First-principles data

compound	symmetry	functional	result
HfZrCoRh	F-43m	r2SCAN	occupation n_4d per Rh atom 8.2; occupied Rh 4d band centre relative to E_F -3.59 eV
Ca₂PdSn₂	C2/m	r2SCAN	density of states at the Fermi energy including spin-orbit interaction 0.38 per eV per atom
RhPd₃Pt₃	R-3	r2SCAN	V/N 15.0 Å^3/atom
Ac₅Mo₂O₁₂	C2/m	r2SCAN+U	mean atoms-in-molecules (AIM) basin volume for Ac 22.5 Å3; mean atoms-in-molecules (AIM) basin volume for Mo 10.4 Å3; mean atoms-in-molecules (AIM) basin volume for O 15.7 Å3
Sr₄Al₆O₁₂Se	I-43m	r2SCAN	electric field gradient (EFG) V_zz at strontium nuclei 2.62 ×10²¹ V/m²; EFG asymmetry parameter η at the Sr site 0.00; magnitude of the Sr quadrupole coupling constant 19.3 MHz; frequency of the uppermost Sr NQR line 3.22 MHz; electric field gradient (EFG) V_zz at aluminum nuclei 1.21 ×10²¹ V/m²; EFG asymmetry parameter η at the Al site 0.00
Fr₃PaS₄	Cmmm	HSE06	calculated band gap E_g 2.30 eV
SrPd₂Sn	Pnma	r2SCAN	V/N 22.7 Å^3/atom
ThZnGe₂	I4/mmm	r2SCAN	density of states at the Fermi energy including spin-orbit interaction 0.12 per eV per atom
monoclinic Ba₂BiSbO₆	-	r2SCAN	occupation n_5s per Sb atom 0.7; barycentre of the filled part of the Sb 5s band referenced to the valence band edge E_v -8.35 eV; occupation n_5p per Sb atom 1.1; barycentre of the filled part of the Sb 5p band referenced to the valence band edge E_v -5.03 eV; occupation n_2p per O atom 5.2; barycentre of the filled part of the O 2p band referenced to the valence band edge E_v -2.74 eV
calcium orthosilicate	P2₁/c	r2SCAN	elastic stiffness constant C46 -5.5 GPa
ZrFeAs	Pnma	r2SCAN	Drude plasma energy ħΩ_p 2.02 eV; rms electron group velocity at E_F 2.79 ×10⁵ m/s; λ × ρ_0 35.4 ×10⁻¹⁶ Ω m²; plasma frequency along the direction where it is lowest 1.93 eV; maximum plasma frequency 2.14 eV; figure of merit ρλ along the optimal transport axis 31.6 ×10⁻¹⁶ Ω m²
Sb₆O₅F₈	P1	r2SCAN+rVV10	B_0 18 GPa